* As4GeSe8Sn, atomically thin sheet: HSE06 (remark: doubtful: the step to a band edge, which was taken from another method's bands, may not hold here) calculated direct band gap 0.467 eV
* N8PbSi5 (space group Pm): PBE+D3(BJ) calculated direct band gap 1.727 eV